First-principles data

Boltzmann equation in r2SCAN, with Al's mass set to 69.7 predicts that AlCl3 (I4132) (temperature: 300, mass of: Al, mass: 69.7) has a mean width of the phonons, as a share of their frequency, at 300 K by the Boltzmann equation in r2SCAN, with one element's mass changed of 2.40 % and a share of the heat-carrying phonons' scattering that is by four-phonon collisions at 300 K by the Boltzmann equation in r2SCAN, with one element's mass changed of 6.2 %.